Simulation summary

According to r²SCAN+rVV10, amorphous Hf87Lu13 oxide (remark: a learned potential made the glass; this method failed its lab check; its conductivities tend to be low) has a Allen-Feldman thermal conductivity (600 K) of 0.993 W/(m K).
At the hybrid DFT (HSE06) level, H on O's site in amorphous Nb2O5 (remark: this method failed its lab check; a learned potential made the glass) shows a standard deviation over sites of the transition level above valence band (+1/0) of 0.25 eV and a standard deviation over sites of the transition level above valence band (0/-1) of 0.17 eV.